## Cd<sub>3</sub>ZnSe<sub>4</sub> in Pm
LDA results
lowest optical phonon at the zone centre (negative if imaginary): 30.47 cm⁻¹

## TaSiCSn in P3m1, pressure: 5 GPa
PBEsol results
calculated band gap: 0.00 eV